We ran r²SCAN on nickel monosilicide (NiSi) (Pnma) (MnP-type structure, axes b < a < c, in shear on (101) along [010], other stresses relaxed) (remark: not well converged with the k-mesh, so an early peak may not be real) and found that its true shear stress (at 1.4% shear strain) is 1.82 GPa, its true shear stress (at 3.5% shear strain) is 4.53 GPa, its true shear stress (at 7% shear strain) is 8.77 GPa, its true shear stress (at 8.8% shear strain) is 10.6 GPa, its true shear stress (at 10.5% shear strain) is 12.2 GPa and its true shear stress (at 11.4% shear strain) is 12.7 GPa.
When lithium metaniobate (LiNbO3) (R3c) (LiNbO3-type structure, in shear on (11-20) along [1-100], other stresses relaxed) is calculated with PBEsol, the true shear stress (at 1.4% shear strain) is 0.95 GPa, the true shear stress (at 3.5% shear strain) is 2.38 GPa, the true shear stress (at 7% shear strain) is 4.70 GPa, the true shear stress (at 10.5% shear strain) is 6.78 GPa, the true shear stress (at 14% shear strain) is 8.31 GPa and the true shear stress (at 17.5% shear strain) is 9.00 GPa.
We ran RPBE on titanium disilicide (TiSi2) (Fddd) (C54 structure, axes b < a < c, in shear on (011) along [0-11], other stresses relaxed) and found that its true shear stress (at 1.4% shear strain) is 1.74 GPa, its true shear stress (at 3.5% shear strain) is 4.30 GPa, its true shear stress (at 7% shear strain) is 8.20 GPa, its true shear stress (at 10.5% shear strain) is 11.8 GPa, its true shear stress (at 14% shear strain) is 14.9 GPa and its true shear stress (at 17.5% shear strain) is 16.8 GPa.
When barium metatitanate (BaTiO3) (P4mm) (tetragonal perovskite structure, in shear on (010) along [100], other stresses relaxed) is calculated with r²SCAN (remark: in r2SCAN the structure is unstable, or nearly so, even before it's strained), the true shear stress (at 1.4% shear strain) is 1.82 GPa, the true shear stress (at 3.5% shear strain) is 4.55 GPa, the true shear stress (at 7% shear strain) is 9.11 GPa, the true shear stress (at 10.5% shear strain) is 13.6 GPa, the true shear stress (at 14% shear strain) is 18.1 GPa and the true shear stress (at 17.5% shear strain) is 22.1 GPa.
We ran r²SCAN on CoSi2 (Fm-3m) (fluorite-type structure, under a constant hydrostatic pressure of 8 GPa, in shear on (001) along [110], other stresses relaxed, stress and strain counted from the hydrostatic state) (remark: past the first instability in r2SCAN) and found that its true shear stress (at 28% shear strain) is 26.4 GPa, its true shear stress (at 31.5% shear strain) is 29.7 GPa, its true shear stress (at 35% shear strain) is 32.0 GPa, its true shear stress (at 38.5% shear strain) is 32.4 GPa and its true shear stress (at 42% shear strain) is 31.4 GPa.
We ran RPBE on metallic silver (Ag) (Fm-3m) (in shear on (110) along [1-10], other stresses relaxed) (remark: so low a stress is rough, and there may be a later peak) and found that its true shear stress (at 17.5% shear strain) is 1.09 GPa and its true shear stress (at 21% shear strain) is 0.94 GPa.
When an ordered alloy with C substituting for 1 of 8 In atoms in indium monophosphide (InP) (F-43m) (neutral In7CP8 cell of symmetry F-43m, in shear on (111) along [11-2], other stresses relaxed) is calculated with RPBE, the true shear stress (at 1.4% shear strain) is 0.29 GPa, the true shear stress (at 3.5% shear strain) is 0.69 GPa, the true shear stress (at 7% shear strain) is 1.30 GPa, the true shear stress (at 10.5% shear strain) is 1.80 GPa, the true shear stress (at 14% shear strain) is 2.19 GPa and the true shear stress (at 17.5% shear strain) is 2.45 GPa.
We ran RPBE on titanium(III) nitride (TiN) (Fm-3m) (in shear on (001) along [110], other stresses relaxed) and found that its true shear stress (at 1.4% shear strain) is 2.29 GPa, its true shear stress (at 3.5% shear strain) is 5.69 GPa, its true shear stress (at 7% shear strain) is 11.2 GPa, its true shear stress (at 10.5% shear strain) is 16.5 GPa, its true shear stress (at 14% shear strain) is 21.6 GPa and its true shear stress (at 17.5% shear strain) is 26.1 GPa.